Computed values

Crystal  System  Method  Remark  Result
hydroxylated α-Al$_2$O$_3$(0001) substrate with 5.1 × 10¹⁴ terminal and 5.1 × 10¹⁴ bridging OH groups per cm²  F atom (bonded to Al of the surface; accepting an H bond from O) of reacted HF (split into F (on Al) and H2O (with OH from the slab, with no bond to the surface)), adsorbate coverage of 0.73 per nm²  r2SCAN ΔSCF on r2SCAN+rVV10 geometries  not checked against measurements; other products may be lower  F 1s binding energy shift relative to F bonded to H in gas-phase HF -3.28 eV; ΔBE_initial(F 1s) vs. F bonded to H in HF(g) -0.77 eV; screening contribution to the F 1s binding energy shift with respect to F bound to H in gaseous HF -2.51 eV
hexagonal gallium mononitride  complex formed by a Cd dopant on a Ga site and a F dopant on a N site ($\mathrm{Cd_{Ga}}$–$\mathrm{F_{N}}$), charge +1, atom: F with 3 Ga at 2.12 to 2.18 Å and 1 Cd at 2.39 Å, part of the defect  PBEsol ΔSCF on r2SCAN geometries  such values missed their lab check, which had only other elements  F 1s core-level binding energy shift relative to substitutional F on the N site in charge state +2 -0.37 eV
hydroxylated (001) face of monoclinic-phase HfO$_2$ bearing 7.6 bridging OH groups per square nanometer  F atom (bonded to Hf of the surface; F-surface Hf 1.99 Å) of reacted NF3 (split into NO (with O from the slab, on O) and 3 × F (on Hf)), adsorbate coverage of 0.95 per nm²  PBEsol ΔSCF on r2SCAN+rVV10 geometries  not checked against measurements; other products may be lower  F 1s binding energy shift relative to F bonded to N in gas-phase NF$_3$ -5.66 eV
adsorbate-free Mo (110) facet  F atom (bonded to C, and to Mo of the surface; one of 2 alike) of intact adsorbed CF2, adsorbate coverage of 0.89 per nm²  PBEsol ΔSCF on r2SCAN+rVV10 geometries  not checked against measurements; at best metastable, as a reacted form is lower  ΔBE(F 1s) vs. F bonded to C in CF$_2$(g) (adsorbate-free surface work function Φ added) -4.69 eV
TiN(111) covered by 2/3 ML O + 1/3 ML OH, both on the N sites that continue the bulk lattice  F atom (bonded to C; one of 2 alike) of intact adsorbed CF2, adsorbate coverage of 1.08 per nm²  PBEsol ΔSCF on r2SCAN+rVV10 geometries  not checked against measurements; an idealized termination; at best metastable, as a reacted form is lower  ΔBE(F 1s) vs. F bonded to C in CF$_2$(g) (adsorbate-free surface work function Φ added) -5.14 eV
hydroxylated (0001) slab of hexagonal La$_2$O$_3$ (OH coverage: 10.0 nm⁻²)  F atom (bonded to Mo, and to 2 La of the surface) of intact adsorbed MoF6, adsorbate coverage of 0.83 per nm²  PBEsol ΔSCF on r2SCAN+rVV10 geometries  not checked against measurements; one of several forms of this termination; the surface is metastable, as it has a lower form; a bond of the surface opens; a little less sure, as it converged slowly  F 1s binding energy shift relative to F bonded to Mo in gas-phase MoF$_6$ -4.98 eV
fluorinated wurtzite ZnO(10-10), with 11.9 F per nm²  F atom (in C5HF6O2; bonded to C; one of 6 alike) of reacted hexafluoroacetylacetone (enol) (split into C5HF6O2 (on Zn) and H (on O)), coverage 0.75 per nm²  HSE06 ΔSCF on r2SCAN+rVV10 geometries  not checked against measurements; the surface is metastable, as it has a lower form; other products may be lower  F 1s binding energy shift with respect to F bonded to C in Hhfac vapor, average of 6 like atoms -0.40 eV